When the reaction Si-H* + BCl3 → Si-BCl2* + HCl (ligand exchange on a hydrogen-ended surface) on H-passivated Si(100)-(2×1), each dimer atom bonded to one H (slab model with a 1.18 nm² lateral cell) is calculated with transition-state theory on ωB97M-V//r²SCAN+rVV10 (remark: not checked against measurements), the log10(k/s⁻¹) from the adsorbed state at 300 °C is -2.6 and the log10(k/s⁻¹) from the adsorbed state at 400 °C is -0.3.
We ran transition-state theory on ωB97M-V//r²SCAN+rVV10 on the reaction O-Hf(NEtMe)3* + glycol → O-Hf(NEtMe)2(OCH2CH2OH)* + HNEtMe (co-reactant's ligand exchange; following O-H* + Hf(NEtMe)4 → O-Hf(NEtMe)3* + HNEtMe; the grafted Hf is bonded to one O and one OH of the surface) on α-cristobalite SiO2(101) with 4.9 single silanols per nm² (1.63 nm² cell) (remark: r2SCAN+rVV10 missed its lab check on barriers) and found that its log10(k/s⁻¹) from the adsorbed state at 100 °C is 10.5, its log10(k/s⁻¹) from the adsorbed state at 200 °C is 10.9, its log10(k/s⁻¹) from the adsorbed state at 300 °C is 11.2 and its log10(k/s⁻¹) from the adsorbed state at 400 °C is 11.4.
We ran transition-state theory on RPBE//r²SCAN+rVV10 on the reaction SiHCl2* → SiCl2* + H* (decomposition of an adsorbed fragment; the group's H moves to a surface Si atom that is three or more bonds from its site, and its Si atom bonds to a surface Ge atom that is two bonds from its site) at the two atoms of one dimer (Si-SiHCl2 and Si-H) on otherwise clean Si0.5Ge0.5(001)(2×1) of an unrelaxed epilayer lattice-locked to silicon, −2.0% biaxial strain (slab model with a 2.36 nm² lateral cell) (remark: r2SCAN+rVV10 missed its lab check on barriers; a lower path may exist; one random arrangement of the alloy; the reference surface relaxed to a lower form) and found that its base-10 logarithm of the barrier-crossing rate constant in s⁻¹ at 400 °C is -0.2, its base-10 logarithm of the barrier-crossing rate constant in s⁻¹ at 600 °C is 2.7, its base-10 logarithm of the barrier-crossing rate constant in s⁻¹ at 800 °C is 4.6 and its base-10 logarithm of the barrier-crossing rate constant in s⁻¹ at 1000 °C is 5.9.